[r²SCAN] cuprite Cu2O, tin substitutional on copper, 1 in 16: substitutional energy = 0.8 eV
[r2SCAN+rVV10] HfRuNiSi2 (hafnium ruthenium nickel silicide) in I-4m2, (1 0 0) surface plane, 3.8 Å film (remark: doubtful: it includes the strain energy of another functional's geometry): γ_surf = 2.4 J/m²
[r2SCAN+SOC] intermetallic La4Zn2In in R-3m, (0001) surface plane, 8.4 Å film: calculated band gap Eg = 0.0 eV
[rMS-RPBEl] SrPdNiSb2 (strontium palladium nickel antimonide) in P4/nmm, neutral nickel antisite on the palladium site, 30-atom cell, from the pure elements (remark: doubtful: it includes the strain energy of another functional's geometry): defect formation enthalpy ΔHf = 0.6 eV
[PBEsol] Y2Ni4ZnGe3 in C222, Al substituting for Ni (site 2 of 3), 1 in 12: N(E) within ~0.4 eV of EF = 0.571 states/eV per atom
[r²SCAN] intermetallic TiMoAl2 in Imm2: lattice constant a = 3.507 Å, cell length b = 4.187 Å, c-axis lattice parameter = 8.447 Å, volumetric mass density = 5.296 g/cc, mean nearest-neighbour distance = 2.710 Å, separation of the closest pair of atoms = 2.688 Å
[HSE06] Cd5SSe4 in I-4m2, (1 0 0) surface plane, 6.4 Å film: ionization energy = 6.2 eV
[r2SCAN+SOC] intermetallic Ca3ZnAl3Sn2 in P-62m, (10-10) surface plane, 6.3 Å film (remark: doubtful: it includes the strain energy of another functional's geometry): γ_surf = 0.9 J/m²
[HSE06] Mg4In3Ga in P4/mmm, (110) surface, 4.5 Å film (remark: doubtful): N(E) within ~0.2 eV of EF = 0.310 states/eV per atom
[r²SCAN] Co2CuAl3 in P4/mmm, (110) surface, 10.0 Å film: net magnetic moment μ = 0.2 μB per atom
[BEEF-vdW] SrCu2GeS4 in P3221, neutral S interstitial, 24-atom cell: calculated largest eigenvalue gap in the neighborhood of the Fermi level = 0.861 eV, calculated E_gap (HOMO-LUMO) = 0.036 eV [measured: undoped SrCu2GeS4 (trigonal): band gap 2.8 eV]
[PBEsol] Cs2HgF4 (cesium mercury fluoride) in I4/mmm, (0 0 1) surface plane, 7.1 Å film: calculated minimum direct band gap = 3.513 eV